TiMgCs2Br6 (P-3m1, trigonal) / GGA-PBE (remark: doubtful: the cell and its end members may not have kept one structure) / ΔE_mix vs. P63/mmc CsTiBr3 and P63/mmc CsMgBr3: 19.15 meV/atom